C$_{18}$H$_{10}$Cl$_{2}$As$_{2}$O$_{4}$ (No. 14) by rVV10 -> theoretical energy band gap 0.00 eV